Calculated properties

At the SCAN level, a freestanding sheet of HfSe8Ti2Zr (remark: doubtful: it includes the strain energy of another functional's geometry) shows a mixing energy relative to isostructural HfTiSe4 and ZrTiSe4 sheets of 0.269 meV per atom.